formula	symmetry	case	functional	remark	result
ordered AgAlSe₁.₅S₀.₅	C2	F-for-Se substitution, under growth conditions most conducive to the defect, on the 2a site at (0, 0.71, 0)	r2SCAN with HSE06 band edges	-	energy of defect formation with the Fermi level at the gap centre 1.65 eV
ordered Cd₀.₇₅Zn₀.₂₅Te	P4̄3m	-	r2SCAN+rVV10	-	computed smallest same-k valence-to-conduction gap with SOC 1.03 eV
InP	-	Be-for-In substitution paired with a Mg-for-In substitution	HSE	-	(0/-2) thermodynamic transition level above the valence band edge 0.30 eV; (0/-2) thermodynamic transition level below the conduction band edge 1.05 eV
Rb₂Li₂SiO₄	P1̄	vacant Rb site, site multiplicity 2, Wyckoff letter i, coordinates 0.03, 0.15, 0.27	r2SCAN with HSE06 band edges	further charges may be stable	number of singly occupied orbitals in the 0 charge state 1; number of singly occupied orbitals in the -1 charge state 0.00
NdFe3(BO3)4	R32	(11-23) surface, ending in 2 O over B, half a plane of Fe, O, half a plane of O, Fe, half a plane of B, O, half a plane of O and O, from the bulk band edges	r2SCAN+U	4f levels left out	VBM depth below vacuum 7.09 eV
SrSiTeO₆(0001)	P312	top layer a half-occupied layer of Sr, then 3 O, from the bulk band edges	r²SCAN	-	VBM depth below vacuum 4.39 eV
NaMo6Cl13	P-1	(001) surface, ending in Cl over Na and, on the other side, ending in Cl over Cl and Cl	r2SCAN+U+rVV10	-	surface energy averaged over both terminations 0.28 J/m^2; energy of the lowest unoccupied surface state below the CBM 0.26 eV; average of the principal surface stresses (mean of both faces, tension positive) 0.0 N/m
CuGa3As2Se2	P-4m2	Se vacancy, in the growth that favours it most	r2SCAN with HSE06 band edges	-	energy of defect formation with the Fermi level at the gap centre 2.47 eV
BaSi₆N₈	Imm2	vacant Si site, Wyckoff 4d, x = 0, y = 0.37, z = 0.48, most favourable chemical potentials for this defect	r2SCAN with HSE06 band edges	-	formation energy E_f of the defect with charge -3 for a Fermi level at the top of the valence band 13.96 eV; formation energy E_f of the defect with charge -4 for a Fermi level at the top of the valence band 18.18 eV
LiBO₂	I4̄2d	Si-for-B substitution	r2SCAN with HSE06 band edges	-	zero-phonon line for hole capture in charge state 0 7.30 eV; E_rel (h⁺ capture at q = 0) 2.95 eV; average vibrational quantum for hole capture by a center of charge 0 83 meV; lower bound on the Huang–Rhys factor S for hole capture in charge state 0 35.6; classical NMP hole-capture barrier (initial charge state 0) 1.60 eV; emission peak energy for radiative hole capture in charge state 0 4.35 eV
kesterite Cu₂BeSnSe₄(103)	-	top layer Sn, then Se, from the bulk band edges	HSE	-	E_vac − E_CBM 4.33 eV
MgO	-	interstitial Cu	r2SCAN with HSE06 band edges	further charges may be stable	number of singly occupied orbitals in the +2 charge state 1; number of singly occupied orbitals in the +1 charge state 0.00; number of singly occupied orbitals in the 0 charge state 1
MgFe₂PdO₆	R3	O vacancy (Va(O)) diffusion, ion charge: -2, path: the easiest	r2SCAN+U on a learned potential's paths	-	migration barrier E_m 1.18 eV
PdTiO₄	I4₁md	Ti interstitial	r2SCAN with HSE06 band edges	further charges may be stable	zero-phonon line for hole capture in charge state +2 1.32 eV; E_rel (h⁺ capture at q = +2) 0.48 eV; average vibrational quantum for hole capture by a center of charge +2 40 meV; lower bound on the Huang–Rhys factor S for hole capture in charge state +2 11.8; classical NMP hole-capture barrier (initial charge state +2) 0.37 eV; emission peak energy for radiative hole capture in charge state +2 0.84 eV
ordered Mg₀.₅Cd₀.₅Te	Pmn2₁	vacant Mg site, in the growth limit that most favours this defect	r2SCAN+rVV10 with HSE06 band edges	further charges may be stable	energy of defect formation with the Fermi level at the gap centre 1.25 eV
ordered Mg₀.₈Zn₀.₂O	C2/m	O interstitial	r2SCAN with HSE06 band edges	further charges may be stable	(0/-2) thermodynamic transition level above the valence band edge 4.27 eV; (0/-2) thermodynamic transition level below the conduction band edge 1.13 eV